Within PBEsol on HSE06 geometries, C on Si's site next to a vacancy of Si in 3C-SiC in F-43m (3C polytype, charge -1, spin 3/2, about Cs symmetry, nucleus: C with 4 C at 1.57 to 1.67 Å, part of the defect, 1.57 Å from the atom with the most spin) is found to have an isotropic HFCC for ¹³C of -6.40 MHz, a ¹³C anisotropic hyperfine parameter b (A∥ = a + 2b) of 0.42 MHz and a N↑ − N↓ in the atom's Voronoi cell of 0.000 electrons.
Nb on a lattice site in carbon in Fd$\bar{3}$m, #227 (charge -1, spin 1, about Td symmetry, nucleus: C with 4 C at 1.52 to 1.54 Å, 5.07 Å from the atom with the most spin, mean of 12 alike) was studied in r²SCAN on HSE06 geometries (remark: in a test radical the isotropic part was over 25% off the all-electron value), where its isotropic HFCC for ¹³C equals 1.74 MHz and its ¹³C anisotropic hyperfine parameter b (A∥ = a + 2b) equals 0.09 MHz.